DFT results

* CoMoO4Cl (space group P4/nmm): r²SCAN+U+rVV10 electron density of states mass 9.0 m_e, effective density of conduction states at 300 K 6.8e+20 per cm³, distance to the next conduction band of its spin 0.00 eV, hole mass 6.3 m_e, hole density of states mass 7.5 m_e, effective density of valence states at 300 K 5.1e+20 per cm³
* monoclinic CsLiPuCl5 (space group C2/c, No. 15): r²SCAN+rVV10 electron density of states mass 9.1 m_e, effective density of conduction states at 300 K 6.9e+20 per cm³, distance to the next conduction band of its spin 0.00 eV, distance to the conduction bottom of the other spin 1.62 eV, hole mass 39 m_e, hole density of states mass 14 m_e
* BiZnF5 (space group P21/c): r2SCAN electron density of states mass 0.76 m_e, effective density of conduction states at 300 K 1.7e+19 per cm³, distance to the next conduction band 0.91 eV, hole mass 4.3 m_e, hole density of states mass 5.0 m_e, effective density of valence states at 300 K 2.8e+20 per cm³
* Sr3TeO6 (space group P21/c): r2SCAN electron density of states mass 0.49 m_e, effective density of conduction states at 300 K 8.5e+18 per cm³, distance to the next conduction band 0.24 eV, hole mass 5.3 m_e, hole density of states mass 9.6 m_e, effective density of valence states at 300 K 7.5e+20 per cm³
* orthorhombic cesium pentafluoroaluminate (space group Pmn21, No. 31): r2SCAN electron density of states mass 0.53 m_e, effective density of conduction states at 300 K 9.7e+18 per cm³, distance to the next conduction band 0.85 eV, hole density of states mass 21 m_e, effective density of valence states at 300 K 2.5e+21 per cm³, distance to the next valence band 0.00 eV
* tetragonal ordered Rb0.25Na0.75Li3SiO4 (space group I4/m, No. 87): r2SCAN electron density of states mass 0.55 m_e, effective density of conduction states at 300 K 1e+19 per cm³, distance to the next conduction band 1.44 eV, hole mass 3.9 m_e, hole density of states mass 5.2 m_e, effective density of valence states at 300 K 3e+20 per cm³
* monoclinic Rb3AsBr6 (space group P21/c, No. 14): r²SCAN+rVV10 electron density of states mass 2.3 m_e, effective density of conduction states at 300 K 9e+19 per cm³, distance to the next conduction band 0.00 eV, hole mass 4.1 m_e, hole density of states mass 4.7 m_e, effective density of valence states at 300 K 2.6e+20 per cm³
* CsK2As (space group Fm-3m): r²SCAN+rVV10 electron density of states mass 0.19 m_e, effective density of conduction states at 300 K 2.1e+18 per cm³, distance to the next conduction band 0.75 eV, hole mass 1.1 m_e, hole density of states mass 11 m_e, effective density of valence states at 300 K 9.6e+20 per cm³
* tetragonal Ag2Bi2O2SeS (space group P4mm, No. 99): r2SCAN electron density of states mass 0.25 m_e, effective density of conduction states at 300 K 3.2e+18 per cm³, distance to the next conduction band 0.40 eV, hole mass 0.61 m_e, hole density of states mass 2.1 m_e, effective density of valence states at 300 K 7.6e+19 per cm³
* monoclinic CsNaCoCl4 (space group P21/m, No. 11): r²SCAN+U+rVV10 electron density of states mass 17 m_e, effective density of conduction states at 300 K 1.8e+21 per cm³, distance to the next conduction band of its spin 0.00 eV, hole mass 19 m_e, hole density of states mass 14 m_e, effective density of valence states at 300 K 1.3e+21 per cm³
* SrCa2Bi2 (space group P-3m1): r²SCAN+rVV10 electron density of states mass 1.5 m_e, effective density of conduction states at 300 K 4.7e+19 per cm³, distance to the next conduction band 0.66 eV, hole mass 0.51 m_e, hole density of states mass 0.90 m_e, effective density of valence states at 300 K 2.1e+19 per cm³
* KLiCuBr4 (space group P-1): r²SCAN+rVV10 electron density of states mass 8.5 m_e, effective density of conduction states at 300 K 6.2e+20 per cm³, distance to the next conduction band of its spin 0.02 eV, hole mass 6.4 m_e, hole density of states mass 7.9 m_e, effective density of valence states at 300 K 5.6e+20 per cm³
* cubic LiTaFeGe (space group F-43m, No. 216): r2SCAN electron density of states mass 0.94 m_e, effective density of conduction states at 300 K 2.3e+19 per cm³, distance to the next conduction band 0.28 eV, hole mass 0.88 m_e, hole density of states mass 3.6 m_e, effective density of valence states at 300 K 1.7e+20 per cm³
* Al2CrO5 (space group C2/c): r²SCAN+U electron density of states mass 4.5 m_e, effective density of conduction states at 300 K 2.4e+20 per cm³, distance to the next conduction band of its spin 0.00 eV, distance to the conduction bottom of the other spin 1.79 eV, hole mass 3.5 m_e, hole density of states mass 5.4 m_e
* orthorhombic NpI3Br (space group Cmcm, No. 63): r²SCAN+rVV10 electron density of states mass 13 m_e, effective density of conduction states at 300 K 1.2e+21 per cm³, distance to the next conduction band of its spin 0.00 eV, hole mass 2.8 m_e, hole density of states mass 4.2 m_e, effective density of valence states at 300 K 2.2e+20 per cm³
* monoclinic MnTaO4 (space group P2/c, No. 13): r²SCAN+U electron density of states mass 1.7 m_e, effective density of conduction states at 300 K 5.4e+19 per cm³, distance to the next conduction band of its spin 0.20 eV, hole mass 1.2 m_e, hole density of states mass 1.8 m_e, effective density of valence states at 300 K 5.8e+19 per cm³
* triclinic C26H28CoN4O12 (space group P-1, No. 2): r²SCAN+rVV10 electron density of states mass 11 m_e, effective density of conduction states at 300 K 9.7e+20 per cm³, distance to the next conduction band of its spin 0.00 eV, distance to the conduction bottom of the other spin 0.03 eV, hole density of states mass 10 m_e, effective density of valence states at 300 K 8.4e+20 per cm³
* triclinic C20H14F4O4 (space group P-1, No. 2): r²SCAN+rVV10 electron density of states mass 14 m_e, effective density of conduction states at 300 K 1.3e+21 per cm³, distance to the next conduction band 1.90 eV, hole mass 5.0 m_e, hole density of states mass 4.8 m_e, effective density of valence states at 300 K 2.7e+20 per cm³
* triclinic C8H24N4O20P4 (space group P-1, No. 2): r²SCAN+rVV10 electron density of states mass 8.7 m_e, effective density of conduction states at 300 K 6.4e+20 per cm³, distance to the next conduction band 0.03 eV, hole density of states mass 15 m_e, effective density of valence states at 300 K 1.4e+21 per cm³, distance to the next valence band 0.08 eV
* AgVS2 (space group P-6m2): r2SCAN electron density of states mass 1.1 m_e, effective density of conduction states at 300 K 2.8e+19 per cm³, distance to the next conduction band of its spin 0.84 eV, hole mass 1.7 m_e, hole density of states mass 5.1 m_e, effective density of valence states at 300 K 2.9e+20 per cm³
* monoclinic Na2AgCuF6 (space group P21/c, No. 14): r2SCAN electron density of states mass 7.7 m_e, effective density of conduction states at 300 K 5.3e+20 per cm³, distance to the next conduction band of its spin 0.00 eV, hole mass 2.3 m_e, hole density of states mass 5.6 m_e, effective density of valence states at 300 K 3.4e+20 per cm³
* GaI2 (space group R3c): r²SCAN+rVV10 electron density of states mass 1.8 m_e, effective density of conduction states at 300 K 6e+19 per cm³, distance to the next conduction band 0.09 eV, hole mass 3.0 m_e, hole density of states mass 3.9 m_e, effective density of valence states at 300 K 1.9e+20 per cm³
* trigonal PdSnF6 (space group P-31c, No. 163): r2SCAN electron density of states mass 12 m_e, effective density of conduction states at 300 K 1.1e+21 per cm³, distance to the next conduction band of its spin 0.10 eV, hole mass 20 m_e, hole density of states mass 20 m_e, effective density of valence states at 300 K 2.2e+21 per cm³
* trigonal AgTa(AsO4)2 (space group P-3m1, No. 164): r2SCAN electron density of states mass 1.0 m_e, effective density of conduction states at 300 K 2.6e+19 per cm³, distance to the next conduction band 0.30 eV, hole mass 3.8 m_e, hole density of states mass 8.7 m_e, effective density of valence states at 300 K 6.5e+20 per cm³
* trigonal TbTmAg2O4 (space group P-3m1, No. 164): r2SCAN electron density of states mass 0.63 m_e, effective density of conduction states at 300 K 1.3e+19 per cm³, distance to the next conduction band 1.11 eV, hole mass 2.4 m_e, hole density of states mass 11 m_e, effective density of valence states at 300 K 9.6e+20 per cm³
* hexagonal calcium selenate (space group P6422, No. 181): r2SCAN electron density of states mass 0.61 m_e, effective density of conduction states at 300 K 1.2e+19 per cm³, distance to the next conduction band 1.14 eV, hole mass 5.2 m_e, hole density of states mass 4.5 m_e, effective density of valence states at 300 K 2.4e+20 per cm³
* monoclinic Rb2TbHoO4 (space group P2/m, No. 10): r2SCAN electron density of states mass 0.76 m_e, effective density of conduction states at 300 K 1.7e+19 per cm³, distance to the next conduction band 0.07 eV, hole mass 2.2 m_e, hole density of states mass 6.6 m_e, effective density of valence states at 300 K 4.3e+20 per cm³
* triclinic C18H16FN (space group P-1, No. 2): r²SCAN+rVV10 electron density of states mass 6.4 m_e, effective density of conduction states at 300 K 4.1e+20 per cm³, distance to the next conduction band 0.01 eV, hole mass 15 m_e, hole density of states mass 12 m_e, effective density of valence states at 300 K 1e+21 per cm³
* ReGaSi (space group P4/nmm): r2SCAN electron density of states mass 1.4 m_e, effective density of conduction states at 300 K 4.1e+19 per cm³, distance to the next conduction band 1.45 eV, hole mass 0.38 m_e, hole density of states mass 1.2 m_e, effective density of valence states at 300 K 3.3e+19 per cm³
* trigonal NiPdCl6 (space group P-31c, No. 163): r²SCAN+U+rVV10 electron density of states mass 11 m_e, effective density of conduction states at 300 K 8.7e+20 per cm³, distance to the next conduction band of its spin 0.00 eV, hole mass 6.4 m_e, hole density of states mass 6.9 m_e, effective density of valence states at 300 K 4.6e+20 per cm³
* cubic SZO (space group Pm-3m, No. 221): r2SCAN electron density of states mass 1.5 m_e, effective density of conduction states at 300 K 4.5e+19 per cm³, distance to the next conduction band 0.00 eV, hole mass 2.0 m_e, hole density of states mass 5.8 m_e, effective density of valence states at 300 K 3.5e+20 per cm³
* monoclinic Tl3CmS3 (space group P21/m, No. 11): r²SCAN+rVV10 electron density of states mass 0.56 m_e, effective density of conduction states at 300 K 1e+19 per cm³, distance to the next conduction band of its spin 0.00 eV, hole mass 0.56 m_e, hole density of states mass 1.1 m_e, effective density of valence states at 300 K 3.1e+19 per cm³